Calculated properties

rhombohedral Rb2KAg3Sb2 [R-3m] by PBEsol → harmonic mean of the directional hole effective masses 0.693 m_0
ZrTe2 [P63mc] by r2SCAN+D3(BJ) → V/N 31.5 Å3/atom
tetragonal Nb2CoIrNi8 [P-4m2], -0.8% uniaxial strain along [100] by PET-OMat-S (machine-learned potential) → strain energy 0.703 meV atom⁻¹, applied uniaxial stress (σ > 0 for tension) -2.357 GPa
tetragonal Pb4SSeTe2 [I4/mmm] by r2SCAN → V/N 31.7 Å3/atom
beta-YPS [C2/m] by r2SCAN → Debye characteristic temperature from elastic data 559.7 K
trigonal Sn2PtS3Se3 [P3m1], -1.6% biaxial strain in the (0001) plane by rev-vdW-DF2 → strain energy 5.275 meV atom⁻¹, ⟨σ∥⟩ (tension positive) -2.329 GPa
Ge7C [Pm] by PBEsol → DOS near EF (about ±0.2 eV) 0.130 states/eV per atom
RuRhCo [P3m1] by TM → magnetization M 0.66 Bohr magnetons per atom